## amorphous InGaZnO4 (cooled at 3 K/ps), Ga atom (bonded to 5 O; 3.12 Å from the defect) at an O vacancy (charge +2; the missing O was bonded to 3 In; nearest metals In at 2.3 Å, In at 2.6 Å, In at 2.7 Å, Ga at 2.8 Å and Ga at 3.1 Å)
HSE06 on r²SCAN geometries results
remark: such values missed their lab check; a learned potential made the glass
⁷¹Ga QCC (C_Q): -7.7 MHz